Computed values

With RPBE//rev-vdW-DF2, we obtain for Si2H6* → 2 SiH3* on I-precovered, Si-terminated Mo3Si(110) (5.9 I nm⁻²) (simulation cell of 1.35 nm² in the surface plane) (remark: the layer rearranges into a higher form than its reference, and a lower one may exist; it binds differently on the clean surface; the clean surface's value is doubtful) a ΔΔE_TS (covered − clean, each vs. gas phase) of 3.66 eV.
Calculations on the reaction CH3OH* → CH2OH* + H* on Ir(111) precovered with 7.8 Cl per nm² (1.03 nm² cell) with rev-vdW-DF2 (remark: not checked against measurements; the layer rearranges into a higher form than its reference, and a lower one may exist; the search may have missed a lower arrangement of the layer) yield a reaction energy relative to isolated adsorbed species, without coadsorbate interactions of 0.51 eV.
With r²SCAN-D4//ωB97X-D3(BJ), we obtain for the gas-phase proton-transfer reaction Pt(NH2)3F3 + NH3 → Pt(NH2)4F2 + HF (remark: the same calculation in ωB97M-V missed its lab check on transition metals' reaction enthalpies; spin-contaminated) a 298 K reaction enthalpy of 13.9 kJ mol⁻¹.
Calculations on interstitial hydrogen near the interface between amorphous La2O3 and the underlying amorphous SiO2 (1.8 Å from interface 2 in a-La2O3, bonded to 1 O for q = +1 and to 3 La for q = -1) with TASK (remark: one site in one model; a metastable level in HSE06; the H stays a proton, with its electrons on the stack's own atoms; not converged with the cell's size; the same calculation in HSE06 missed its lab check) yield a thermodynamic charge-state transition energy (0/-1) measured from the valence band top of amorphous La2O3 of 0.86 eV.
Calculations on the reaction Ru(CH2CHCHCH2)(PhEt)* → Ru(CH2CHCHCH)(PhEt)* + H* on Ru(10-15) precovered with 1.2 PhEt per nm² (1.69 nm² cell, PhEt: ethylbenzene) with RPBE//rev-vdW-DF2 (remark: an adsorbate's ring lies on the surface, and has nearly left its metal) yield a transition-state energy relative to the adsorbed reactant of 0.37 eV.
With r2SCAN meta-GGA, we obtain for the •Ge≡Ge3 defect near the SiO2/Ge(001) interface (1.1 Å into the Ge from interface 2, total charge +1, reaction: Ge-H + H on an anion → bare Ge + H2) (remark: one path at one site in one model; the reactants have a lower arrangement; not checked against measurements) an energy barrier from the initial state to the transition state of 0.57 eV.
With r²SCAN+rVV10, we obtain for the reaction Si-O + NH3 → Si-NH2 + H-O of one molecule with one Si-O bond in amorphous Y2Si2O7 (at one 1.61 Å bond picked for a low transition state, with the attacked Si bonded to 4 O, and the leaving O to 1 Si and 2 Y at angles of 120° and 130° to the bond) (remark: this method missed its lab check on reaction energies; a learned potential made the glass; other bonds change too; the search is unsure in glasses with a metal; the attacked bond doesn't fully break) an overall reaction energy from the free gas molecule and guest-free glass to the product (negative if downhill) of 0.33 eV.
With ωB97X-D3(BJ), we obtain for the gas-phase protolysis MnCp2 + CH3CH2OH → Mn(CH3CH2O)Cp + CpH (remark: a ground state's spin is unsure) a length of the reacting Mn–C bond in the first reactant of 2.39 Å, a Mayer bond order of the reacting Mn-C bond in the first reactant of 1.41 and a Hirshfeld atomic charge on manganese in reactant 1 of 0.37 e.
With optB88-vdW//rev-vdW-DF2, we obtain for the reaction Hf(NH)F3* → HfNF3* + H* on Hf/N-terminated HfN(100) (remark: the same calculation in rev-vdW-DF2 missed its lab check; the barrier may be too low, as DFT didn't follow the whole path) a transition-state energy relative to the adsorbed reactant of 1.49 eV.
With r²SCAN+rVV10, we obtain for a free-standing (101)-cut membrane of rutile-structured TiO2 (P42/mnm) comprising 6 cationic layers (2×1 cell (50 Å²), 1 O on each side, each exchanged for 2 Cl) (remark: not checked against measurements) an effective coordination number (ECN) in cation layer 1 from the surface, top and bottom averaged of 4.4, an effective coordination number (ECN) in cation layer 2 from the surface, top and bottom averaged of 5.6 and an effective coordination number (ECN) in cation layer 3 from the surface, top and bottom averaged of 5.8.
With DFT (PBEsol), we obtain for Cr migration by the interstitial mechanism in θ-Al2O3 [C2/m] (path: the lowest for long-range travel along one line, charge 0) (remark: not checked against measurements) an activation energy for migration of 0.07 eV.
With r2SCAN meta-GGA, we obtain for an O atom (bonded to 3 In; 2.31 Å from the defect) at interstitial H (charge -1; as a hydroxyl; nearest metals Ga at 2.6 Å, In at 2.7 Å, In at 2.8 Å, In at 3.0 Å and In at 3.4 Å) in amorphous In-Ga-Zn oxide (In:Ga:Zn = 3:2:1) (remark: such values missed their lab check; a learned potential made the glass; it may ionize in a larger cell; metals trap two of the electrons, and in HSE06 such forms are almost never as stable as charge +1) a ¹⁷O quadrupole coupling constant (C_Q) of 4.41 MHz and a quadrupole asymmetry parameter η of 0.38.